First-principles data

Compound  Space group  Case  Functional  Cell volume per atom [Å^3/atom]
TlPO3  P-421c  +1% uniaxial strain along [001]  GGA-PBEsol  16.0
rock salt hafnium carbide  No. 225  -  GGA-PBE  12.6